DFT results

According to ωB97X-D3(BJ), the transition state for protolytic cleavage in the gas-phase reaction of RuOF4 and (CH3)3CNH2 to form RuO((CH3)3CNH)F3 plus HF (singlet path) has a length of the breaking Ru–F bond of 2.24 Å, an order of the breaking ruthenium-fluorine bond from Mayer analysis of 0.41, a length of the breaking H–N bond of 1.29 Å, an order of the breaking hydrogen-nitrogen bond from Mayer analysis of 0.41, a length of the developing ruthenium–nitrogen bond of 2.00 Å and a Mayer bond order of the developing ruthenium–nitrogen bond of 0.83.
At the ωB97X-D3(BJ) level, the gas-phase ligand exchange RuF5 + AlI3 → RuF4I + AlFI2 shows an internuclear separation of the reacting Ru–F bond in the first reactant of 1.83 Å, a Mayer's bond order for the reacting ruthenium-fluorine bond in the first-listed reactant of 0.89, a net charge on the Ru atom in reactant 1 by Hirshfeld partitioning of 1.02 e, a length of the aluminum–iodine bond that reacts in the second reactant of 2.43 Å, a Mayer bond index for the Al-I bond that reacts in the second reactant of 1.29 and a Hirshfeld charge on Al in the second reactant of 0.35 e.